Simulation summary

Compound, Symmetry, Case, Functional, Remark, Result
MgLaCu2, Fm-3m, -, HSE06 hybrid DFT, -, computed energy band gap 0.00 eV
HfTaW4C4, P2/m, -, PET-OMat-S (machine-learned potential), -, formation energy from the elements -0.33 eV/atom
ZrHf2Mo, P4/mmm, on the lattice of ZrTi2Mo, LAK, -, D(E) averaged from about 0.2 eV below to about 0.2 eV above EF 1.313 states/eV per atom; avg. Fermi velocity vF 3.920 10⁵ m/s
Ba2Ga2O5, C2/m, -, r2SCAN meta-GGA, doubtful, harmonic mean of the directional hole effective masses 1.401 m_e